Calculated properties

[DD-r²SCAN] wurtzite OZn, S substituting for O (S_O), energetically preferred configuration in each charge state (remark: not checked against measurements): minimum principal component of the elastic dipole tensor for q = 0 (positive = expansive) = 11.7 eV, second-largest principal component of the elastic dipole tensor for charge state 0 (positive if the defect expands the lattice) = 11.7 eV, largest principal value of the elastic dipole tensor in charge state 0 (positive for lattice expansion) = 12.1 eV
[DFT (PBEsol)] theta-Al2O3, Mn interstitial (Mn_i), in the energetically most favorable arrangement on its migration route (remark: the supercell may bias an open shell's anisotropy; not checked against measurements): algebraically smallest eigenvalue of Pij, the elastic dipole tensor, in the +2 charge state with EF at the valence-band edge (positive if the crystal expands) = 5.5 eV, intermediate principal value of the force dipole tensor (elastic dipole, positive for dilation of the crystal) in the +2 charge state, EF at the valence band top = 19.6 eV, highest principal component of the elastic dipole tensor, P_max (charge state +2, Fermi level at the valence band maximum, positive for expansion of the host) = 30.5 eV
[hybrid DFT (HSE06)] rhombohedral AlLaO3, Si-Mg pair (Si_Al–Mg_Al), energetically preferred configuration in each charge state (remark: rough, as the host's stress is far from linear; the supercell may bias an open shell's anisotropy; not checked against measurements): algebraically smallest eigenvalue of Pij, the elastic dipole tensor, in the +2 charge state with EF at the valence-band edge (positive if the crystal expands) = -1.3 eV, intermediate principal value of the force dipole tensor (elastic dipole, positive for dilation of the crystal) in the +2 charge state, EF at the valence band top = 5.5 eV, highest principal component of the elastic dipole tensor, P_max (charge state +2, Fermi level at the valence band maximum, positive for expansion of the host) = 11.9 eV
[DFT (r2SCAN)] HfO2 (Pca21), Sr-Sr pair (Sr_Hf–Sr_Hf), energetically preferred configuration in each charge state (remark: not checked against measurements): algebraically smallest eigenvalue of Pij, the elastic dipole tensor, in the -2 charge state with EF at the valence-band edge (positive if the crystal expands) = 29.9 eV, intermediate principal value of the force dipole tensor (elastic dipole, positive for dilation of the crystal) in the -2 charge state, EF at the valence band top = 43.0 eV, highest principal component of the elastic dipole tensor, P_max (charge state -2, Fermi level at the valence band maximum, positive for expansion of the host) = 52.6 eV